Relaxed structures from a DFT study of an ordered monolayer of the thiol C12H26S (R-SH → RS* + H*, R = dodecyl, H* on a surface anion) on bare tetragonal SrTiO3(001), SrO-ended

They can include metastable forms, forms that only their symmetry keeps from distorting, and reference structures, such as a clean host or a free molecule. Many lattices were held, and may come from another functional. Learned potentials proposed many of the starting structures, and made any amorphous part.

A slab (12 C, 26 H, 14 O, 1 S, 6 Sr and 4 Ti atoms), relaxed in rev-vdW-DF2 with the first 10 atoms held:
63
Lattice="5.5023 0 0 0 5.5023 0 0 0 42" pbc="T T F"
O 5.495 0.001 1
O 2.754 2.752 1
Sr 2.751 0.003 1.193
Sr 5.499 2.754 1.193
Ti 5.501 0.002 2.918
O 1.31 1.441 2.95
Ti 2.749 2.753 2.918
O 4.061 1.313 2.957
O 4.188 4.064 2.958
O 1.437 4.192 2.951
O 0.051 0.033 4.935
Sr 2.737 0.013 4.964
O 2.701 2.702 4.954
Sr 5.501 2.757 4.969
Ti 2.769 2.754 6.845
O 3.983 4.246 6.815
O 4.254 1.52 6.927
O 1.261 3.986 6.953
Ti 5.5 5.489 7.014
O 1.522 1.273 7.077
Sr 0.01 2.741 8.868
O 5.37 5.393 8.854
Sr 2.781 5.462 8.868
O 2.974 2.952 8.97
H 2.489 2.48 9.73
S 1.578 1.457 11.206
H 3.639 2.77 11.399
C 2.935 2.314 12.122
H 1.781 4.091 12.606
H 3.512 1.541 12.652
H 4.166 4.718 12.763
C 2.487 3.397 13.099
C 3.699 4.18 13.614
H 1.939 2.93 13.94
H 4.471 3.473 13.975
H 5.018 1.022 14.273
H 2.571 0.361 14.384
C 3.377 5.181 14.722
C 4.601 0.49 15.152
H 5.399 5.3 15.483
H 2.968 4.639 15.597
H 0.403 2.875 15.786
H 3.494 2.175 15.949
C 4.31 1.495 16.267
C 0.031 2.319 16.67
H 0.853 1.637 16.962
H 3.925 0.954 17.153
H 1.338 4.694 17.294
H 4.44 3.986 17.518
C 5.266 3.306 17.807
C 0.994 4.133 18.184
H 1.826 3.452 18.452
H 4.905 2.753 18.697
H 2.308 1.006 18.786
H 5.424 0.291 19.067
C 0.754 5.113 19.331
C 1.992 0.439 19.681
H 2.83 5.26 19.92
H 0.42 4.556 20.229
H 0.935 2.099 20.623
C 1.765 1.406 20.842
H 2.661 2.013 21.048
H 1.506 0.861 21.766
